Relaxed structures from a DFT study of atomic O adsorbed on Ir(111) precovered with 3.9 CO per nm²

They can include metastable forms and reference structures, such as a clean host or a free molecule. Learned potentials proposed many of the starting structures, and made any amorphous part.

A slab (C4Ir96O5), relaxed in rev-vdW-DF2 with the first 64 atoms held:
105
Lattice="10.9144 0 0 -5.4572 9.4522 0 0 0 27.5" pbc="T T F"
Ir 1.364 0.788 6
Ir 4.093 0.788 6
Ir 6.822 0.788 6
Ir 9.55 0.788 6
Ir 0 3.151 6
Ir 2.729 3.151 6
Ir 5.457 3.151 6
Ir 8.186 3.151 6
Ir -1.364 5.514 6
Ir 1.364 5.514 6
Ir 4.093 5.514 6
Ir 6.822 5.514 6
Ir -2.729 7.877 6
Ir 0 7.877 6
Ir 2.729 7.877 6
Ir 5.457 7.877 6
Ir 0 0 8.228
Ir 2.729 0 8.228
Ir 5.457 0 8.228
Ir 8.186 0 8.228
Ir -1.364 2.363 8.228
Ir 1.364 2.363 8.228
Ir 4.093 2.363 8.228
Ir 6.822 2.363 8.228
Ir -2.729 4.726 8.228
Ir 0 4.726 8.228
Ir 2.729 4.726 8.228
Ir 5.457 4.726 8.228
Ir -4.093 7.089 8.228
Ir -1.364 7.089 8.228
Ir 1.364 7.089 8.228
Ir 4.093 7.089 8.228
Ir 0 1.575 10.456
Ir 2.729 1.575 10.456
Ir 5.457 1.575 10.456
Ir 8.186 1.575 10.456
Ir -1.364 3.938 10.456
Ir 1.364 3.938 10.456
Ir 4.093 3.938 10.456
Ir 6.822 3.938 10.456
Ir -2.729 6.301 10.456
Ir 0 6.301 10.456
Ir 2.729 6.301 10.456
Ir 5.457 6.301 10.456
Ir -4.093 8.665 10.456
Ir -1.364 8.665 10.456
Ir 1.364 8.665 10.456
Ir 4.093 8.665 10.456
Ir 1.364 0.788 12.684
Ir 4.093 0.788 12.684
Ir 6.822 0.788 12.684
Ir 9.55 0.788 12.684
Ir 0 3.151 12.684
Ir 2.729 3.151 12.684
Ir 5.457 3.151 12.684
Ir 8.186 3.151 12.684
Ir -1.364 5.514 12.684
Ir 1.364 5.514 12.684
Ir 4.093 5.514 12.684
Ir 6.822 5.514 12.684
Ir -2.729 7.877 12.684
Ir 0 7.877 12.684
Ir 2.729 7.877 12.684
Ir 5.457 7.877 12.684
Ir 2.732 0.006 14.909
Ir 8.188 0.006 14.897
Ir 1.373 2.358 14.907
Ir 4.089 2.357 14.909
Ir 6.828 2.358 14.91
Ir 9.547 2.356 14.911
Ir -2.723 4.723 14.879
Ir 0.004 4.732 14.911
Ir 2.735 4.743 14.904
Ir 5.46 4.733 14.909
Ir -1.357 7.086 14.91
Ir 1.36 7.084 14.897
Ir 4.102 7.084 14.892
Ir 6.817 7.083 14.909
Ir 0.017 9.442 14.9
Ir 5.446 9.438 14.904
Ir 0.012 1.558 17.062
Ir 5.469 1.561 17.064
Ir -1.36 3.936 17.065
Ir 1.386 3.937 17.062
Ir 4.095 3.937 17.064
Ir 6.839 3.932 17.065
Ir -2.714 6.289 17.065
Ir 2.744 6.271 17.126
Ir -4.091 8.664 17.064
Ir -1.346 8.661 17.064
Ir 1.347 8.675 17.131
Ir 4.127 8.667 17.126
Ir 2.739 1.57 17.303
Ir 8.198 1.607 17.309
Ir -0.021 6.275 17.309
Ir 5.508 6.272 17.307
O 2.738 7.872 18.417
C 2.744 1.564 19.148
C 8.204 1.598 19.154
C -0.011 6.273 19.153
C 5.499 6.277 19.151
O 2.747 1.559 20.303
O 8.209 1.592 20.308
O -0.004 6.271 20.308
O 5.496 6.279 20.306

A slab (C4Ir96O5), relaxed in rev-vdW-DF2 with the first 64 atoms held:
105
Lattice="10.9144 0 0 -5.4572 9.4522 0 0 0 27.5" pbc="T T F"
Ir 1.364 0.788 6
Ir 4.093 0.788 6
Ir 6.822 0.788 6
Ir 9.55 0.788 6
Ir 0 3.151 6
Ir 2.729 3.151 6
Ir 5.457 3.151 6
Ir 8.186 3.151 6
Ir -1.364 5.514 6
Ir 1.364 5.514 6
Ir 4.093 5.514 6
Ir 6.822 5.514 6
Ir -2.729 7.877 6
Ir 0 7.877 6
Ir 2.729 7.877 6
Ir 5.457 7.877 6
Ir 0 0 8.228
Ir 2.729 0 8.228
Ir 5.457 0 8.228
Ir 8.186 0 8.228
Ir -1.364 2.363 8.228
Ir 1.364 2.363 8.228
Ir 4.093 2.363 8.228
Ir 6.822 2.363 8.228
Ir -2.729 4.726 8.228
Ir 0 4.726 8.228
Ir 2.729 4.726 8.228
Ir 5.457 4.726 8.228
Ir -4.093 7.089 8.228
Ir -1.364 7.089 8.228
Ir 1.364 7.089 8.228
Ir 4.093 7.089 8.228
Ir 0 1.575 10.456
Ir 2.729 1.575 10.456
Ir 5.457 1.575 10.456
Ir 8.186 1.575 10.456
Ir -1.364 3.938 10.456
Ir 1.364 3.938 10.456
Ir 4.093 3.938 10.456
Ir 6.822 3.938 10.456
Ir -2.729 6.301 10.456
Ir 0 6.301 10.456
Ir 2.729 6.301 10.456
Ir 5.457 6.301 10.456
Ir -4.093 8.665 10.456
Ir -1.364 8.665 10.456
Ir 1.364 8.665 10.456
Ir 4.093 8.665 10.456
Ir 1.364 0.788 12.684
Ir 4.093 0.788 12.684
Ir 6.822 0.788 12.684
Ir 9.55 0.788 12.684
Ir 0 3.151 12.684
Ir 2.729 3.151 12.684
Ir 5.457 3.151 12.684
Ir 8.186 3.151 12.684
Ir -1.364 5.514 12.684
Ir 1.364 5.514 12.684
Ir 4.093 5.514 12.684
Ir 6.822 5.514 12.684
Ir -2.729 7.877 12.684
Ir 0 7.877 12.684
Ir 2.729 7.877 12.684
Ir 5.457 7.877 12.684
Ir 5.484 0.006 14.926
Ir 8.182 0.01 14.901
Ir 1.363 2.367 14.894
Ir 4.114 2.365 14.9
Ir 6.823 2.351 14.928
Ir 9.544 2.358 14.902
Ir 0 4.74 14.907
Ir 2.738 4.749 14.908
Ir 5.467 4.728 14.911
Ir 8.187 4.716 14.883
Ir -1.35 7.086 14.908
Ir 1.359 7.092 14.898
Ir 4.102 7.084 14.89
Ir 6.815 7.076 14.907
Ir -2.716 9.44 14.893
Ir 5.437 9.433 14.902
Ir 0.039 1.561 17.059
Ir 2.71 1.565 17.06
Ir -1.353 3.935 17.063
Ir 1.387 3.917 17.063
Ir 4.074 3.944 17.063
Ir 6.854 3.945 17.065
Ir -2.713 6.291 17.067
Ir 2.746 6.271 17.126
Ir 1.365 8.647 17.115
Ir -4.081 8.676 17.063
Ir -1.375 8.662 17.06
Ir 4.133 8.66 17.126
Ir 5.429 1.572 17.293
Ir 8.227 1.601 17.3
Ir -0.022 6.271 17.308
Ir 5.511 6.272 17.308
O 2.751 7.864 18.427
C 5.255 1.612 19.134
C 8.389 1.591 19.139
C -0.009 6.281 19.153
C 5.498 6.275 19.153
O 5.142 1.633 20.283
O 8.495 1.587 20.289
O -0.003 6.286 20.308
O 5.494 6.273 20.308

A slab (C4Ir96O5), relaxed in rev-vdW-DF2 with the first 64 atoms held:
105
Lattice="10.9144 0 0 -5.4572 9.4522 0 0 0 27.5" pbc="T T F"
Ir 1.364 0.788 6
Ir 4.093 0.788 6
Ir 6.822 0.788 6
Ir 9.55 0.788 6
Ir 0 3.151 6
Ir 2.729 3.151 6
Ir 5.457 3.151 6
Ir 8.186 3.151 6
Ir -1.364 5.514 6
Ir 1.364 5.514 6
Ir 4.093 5.514 6
Ir 6.822 5.514 6
Ir -2.729 7.877 6
Ir 0 7.877 6
Ir 2.729 7.877 6
Ir 5.457 7.877 6
Ir 0 0 8.228
Ir 2.729 0 8.228
Ir 5.457 0 8.228
Ir 8.186 0 8.228
Ir -1.364 2.363 8.228
Ir 1.364 2.363 8.228
Ir 4.093 2.363 8.228
Ir 6.822 2.363 8.228
Ir -2.729 4.726 8.228
Ir 0 4.726 8.228
Ir 2.729 4.726 8.228
Ir 5.457 4.726 8.228
Ir -4.093 7.089 8.228
Ir -1.364 7.089 8.228
Ir 1.364 7.089 8.228
Ir 4.093 7.089 8.228
Ir 0 1.575 10.456
Ir 2.729 1.575 10.456
Ir 5.457 1.575 10.456
Ir 8.186 1.575 10.456
Ir -1.364 3.938 10.456
Ir 1.364 3.938 10.456
Ir 4.093 3.938 10.456
Ir 6.822 3.938 10.456
Ir -2.729 6.301 10.456
Ir 0 6.301 10.456
Ir 2.729 6.301 10.456
Ir 5.457 6.301 10.456
Ir -4.093 8.665 10.456
Ir -1.364 8.665 10.456
Ir 1.364 8.665 10.456
Ir 4.093 8.665 10.456
Ir 1.364 0.788 12.684
Ir 4.093 0.788 12.684
Ir 6.822 0.788 12.684
Ir 9.55 0.788 12.684
Ir 0 3.151 12.684
Ir 2.729 3.151 12.684
Ir 5.457 3.151 12.684
Ir 8.186 3.151 12.684
Ir -1.364 5.514 12.684
Ir 1.364 5.514 12.684
Ir 4.093 5.514 12.684
Ir 6.822 5.514 12.684
Ir -2.729 7.877 12.684
Ir 0 7.877 12.684
Ir 2.729 7.877 12.684
Ir 5.457 7.877 12.684
Ir 5.453 0.003 14.933
Ir -1.362 2.377 14.902
Ir 1.372 2.364 14.893
Ir 4.103 2.351 14.901
Ir 6.815 2.358 14.9
Ir -2.713 4.725 14.92
Ir -0.003 4.729 14.91
Ir 2.733 4.735 14.902
Ir 5.465 4.727 14.884
Ir -4.084 7.096 14.917
Ir -1.361 7.09 14.851
Ir 1.367 7.073 14.926
Ir 4.088 7.08 14.906
Ir -5.444 9.441 14.899
Ir -2.725 9.437 14.914
Ir 2.73 9.449 14.881
Ir 0.021 1.574 17.061
Ir 2.727 1.588 17.063
Ir 8.203 1.552 17.056
Ir 1.389 3.921 17.061
Ir 4.11 3.932 17.063
Ir 6.812 3.949 17.063
Ir -2.751 6.278 17.13
Ir 0.014 6.286 17.113
Ir 5.473 6.274 17.062
Ir -1.36 8.661 17.108
Ir 1.416 8.675 17.063
Ir 4.084 8.679 17.06
Ir 5.471 1.575 17.302
Ir -1.353 3.89 17.308
Ir 2.751 6.297 17.308
Ir -4.121 8.679 17.308
O -1.363 7.071 18.412
C 5.48 1.593 19.148
C -1.349 3.855 19.152
C 2.782 6.286 19.153
C -4.142 8.684 19.153
O 5.485 1.597 20.303
O -1.347 3.833 20.307
O 2.797 6.28 20.308
O -4.154 8.685 20.308

A slab (C4Ir96O4), relaxed in rev-vdW-DF2 with the first 64 atoms held:
104
Lattice="10.9144 0 0 -5.4572 9.4522 0 0 0 27.5" pbc="T T F"
Ir 1.364 0.788 6
Ir 4.093 0.788 6
Ir 6.822 0.788 6
Ir 9.55 0.788 6
Ir 0 3.151 6
Ir 2.729 3.151 6
Ir 5.457 3.151 6
Ir 8.186 3.151 6
Ir -1.364 5.514 6
Ir 1.364 5.514 6
Ir 4.093 5.514 6
Ir 6.822 5.514 6
Ir -2.729 7.877 6
Ir 0 7.877 6
Ir 2.729 7.877 6
Ir 5.457 7.877 6
Ir 0 0 8.228
Ir 2.729 0 8.228
Ir 5.457 0 8.228
Ir 8.186 0 8.228
Ir -1.364 2.363 8.228
Ir 1.364 2.363 8.228
Ir 4.093 2.363 8.228
Ir 6.822 2.363 8.228
Ir -2.729 4.726 8.228
Ir 0 4.726 8.228
Ir 2.729 4.726 8.228
Ir 5.457 4.726 8.228
Ir -4.093 7.089 8.228
Ir -1.364 7.089 8.228
Ir 1.364 7.089 8.228
Ir 4.093 7.089 8.228
Ir 0 1.575 10.456
Ir 2.729 1.575 10.456
Ir 5.457 1.575 10.456
Ir 8.186 1.575 10.456
Ir -1.364 3.938 10.456
Ir 1.364 3.938 10.456
Ir 4.093 3.938 10.456
Ir 6.822 3.938 10.456
Ir -2.729 6.301 10.456
Ir 0 6.301 10.456
Ir 2.729 6.301 10.456
Ir 5.457 6.301 10.456
Ir -4.093 8.665 10.456
Ir -1.364 8.665 10.456
Ir 1.364 8.665 10.456
Ir 4.093 8.665 10.456
Ir 1.364 0.788 12.684
Ir 4.093 0.788 12.684
Ir 6.822 0.788 12.684
Ir 9.55 0.788 12.684
Ir 0 3.151 12.684
Ir 2.729 3.151 12.684
Ir 5.457 3.151 12.684
Ir 8.186 3.151 12.684
Ir -1.364 5.514 12.684
Ir 1.364 5.514 12.684
Ir 4.093 5.514 12.684
Ir 6.822 5.514 12.684
Ir -2.729 7.877 12.684
Ir 0 7.877 12.684
Ir 2.729 7.877 12.684
Ir 5.457 7.877 12.684
Ir 2.733 0.006 14.912
Ir 8.19 0.006 14.912
Ir 1.373 2.358 14.913
Ir 4.09 2.356 14.912
Ir 6.831 2.358 14.913
Ir 9.547 2.356 14.912
Ir -2.723 4.723 14.884
Ir 0.004 4.733 14.912
Ir 2.735 4.723 14.884
Ir 5.462 4.733 14.912
Ir -1.355 7.084 14.913
Ir 1.361 7.082 14.912
Ir 4.102 7.084 14.912
Ir 6.818 7.082 14.912
Ir -5.451 9.449 14.884
Ir 0.006 9.449 14.884
Ir 0.015 1.56 17.067
Ir 5.473 1.56 17.067
Ir -1.365 3.939 17.069
Ir 1.385 3.933 17.067
Ir 4.092 3.939 17.069
Ir 6.842 3.933 17.067
Ir -2.713 6.287 17.067
Ir 2.744 6.287 17.066
Ir -4.094 8.665 17.069
Ir -1.344 8.659 17.067
Ir 1.364 8.665 17.069
Ir 4.113 8.659 17.066
Ir 2.744 1.566 17.315
Ir 8.201 1.566 17.316
Ir 0.016 6.293 17.316
Ir 5.473 6.292 17.316
C 2.749 1.562 19.158
C 8.206 1.558 19.159
C 0.025 6.292 19.159
C 5.469 6.295 19.159
O 2.753 1.559 20.314
O 8.211 1.552 20.314
O 0.033 6.291 20.314
O 5.467 6.296 20.314
